First-principles data

DFT-LDA run on tetragonal ZrTiAg (#129) (remark: doubtful: it includes the strain energy of another functional's geometry) finished: formation energy = -0.06 eV/atom
SevenNet-l3i5 (machine-learned potential) run on ScMnRh2 (Fm-3m) finished: formation energy = -0.66 eV/atom
DFT (r2SCAN) run on CdZn3O4 (R-3m) finished: formation energy = -1.43 eV/atom
optPBE-vdW run on tetragonal Ba3In2O4S2 (#139) (remark: doubtful: it includes the strain energy of another functional's geometry) finished: formation energy = -2.13 eV/atom
DFT (PBEsol) run on orthorhombic MnFeCo4Ni4 (#25) (remark: doubtful) finished: formation energy = 0.01 eV/atom
hybrid DFT (HSE06) run on tetragonal Ni4Zn3Ge (#139) (remark: doubtful: it includes the strain energy of another functional's geometry) finished: formation energy = -0.27 eV/atom
DFT (PBEsol) run on MnCo (P-3m1) finished: formation energy = 0.00 eV/atom
rVV10 run on Hf3PtS4Te4 (P2/m) finished: formation energy = -0.86 eV/atom
DFT (PBEsol) run on Ni6Sn4InBi (Amm2) finished: formation energy = -0.23 eV/atom
DFT (PBEsol) run on tetragonal Ba6SiGeO2 (#121) finished: formation energy = -1.32 eV/atom
DFT (r2SCAN) run on Cd3Zn3S2TeSe3 (Pm) finished: formation energy = -0.76 eV/atom
optB88-vdW run on Y8C4Bi (C2/m) (remark: doubtful: it includes the strain energy of another functional's geometry) finished: formation energy = -0.52 eV/atom
PET-OMAD-S (machine-learned potential) run on trigonal WSiGe (#153) finished: formation energy = -0.16 eV/atom
r2SCAN+D3(BJ) run on rhombohedral Bi2S2Se (#166) finished: formation energy = -0.45 eV/atom
mBEEF run on rhombohedral InAu2SbBi2 (#160) (remark: doubtful: it includes the strain energy of another functional's geometry) finished: formation energy = -0.13 eV/atom
DFT (PBEsol) run on trigonal TaWCo4 (#164) finished: formation energy = -0.15 eV/atom
DFT-LDA run on Cs2AuAs (Cmcm) finished: formation energy = -0.54 eV/atom
SevenNet-l3i5+D3(BJ) (machine-learned potential) run on MgSn2O5 (Cmc21) finished: formation energy = -1.96 eV/atom
hybrid DFT (HSE06) run on AlSiTe (R-3m) (remark: doubtful: it includes the strain energy of another functional's geometry) finished: formation energy = -0.33 eV/atom
DFT (PBEsol) run on orthorhombic Y6Ru5Ag (#71) finished: formation energy = -0.28 eV/atom
WC run on Ti2CuAl3 (P3m1) (remark: doubtful: it includes the strain energy of another functional's geometry) finished: formation energy = -0.15 eV/atom
hybrid DFT (HSE06) run on hexagonal Sc3Pt2Ga3 (#189) (remark: doubtful: it includes the strain energy of another functional's geometry) finished: formation energy = -1.01 eV/atom
DFT (r2SCAN) run on monoclinic Ti6C3O2 (#12) finished: formation energy = -1.73 eV/atom
hybrid DFT (HSE06) run on Hf4IrAuSi4 (P4/m) (remark: doubtful: it includes the strain energy of another functional's geometry) finished: formation energy = -0.89 eV/atom
MACE-MPA-0 (machine-learned potential) run on orthorhombic Cu5AgZnO8 (#71) finished: formation energy = -0.74 eV/atom
MACE-MPA-0 (machine-learned potential) run on triclinic Zn3Cd3SnGe5As12 (#1) finished: formation energy = -0.13 eV/atom
MACE-MPA-0+D3(BJ) (machine-learned potential) run on cubic CsRbSnBr6 (#216) finished: formation energy = -1.56 eV/atom
GAM run on monoclinic MgSc5Se6 (#12) (remark: doubtful: it includes the strain energy of another functional's geometry) finished: formation energy = -0.91 eV/atom
hybrid DFT (HSE06) run on monoclinic HgGeSe (#11) (remark: doubtful: it includes the strain energy of another functional's geometry) finished: formation energy = -0.06 eV/atom
DFT (r2SCAN) run on hexagonal Sc2AuAl3 (#194) finished: formation energy = -0.67 eV/atom
r2SCAN+rVV10 run on tetragonal Rh4Ni (#139) finished: formation energy = 0.03 eV/atom
DFT (PBEsol) run on tetragonal NpIr2Si2 (#129) (remark: not the ground state) finished: formation energy = -0.67 eV/atom